initially bare Co(0001), after adsorbing 1.6 Cl per nm², 0.63 nm² cell
functional: r²SCAN+rVV10
remark: from a provisional projection
mean ICOHP of the intact back bonds to Co before the modification (surface Co bonded to 1 Cl of the added atoms): -1.26 eV
mean ICOHP of the intact back bonds to Co after the modification (surface Co bonded to 1 Cl of the added atoms): -1.16 eV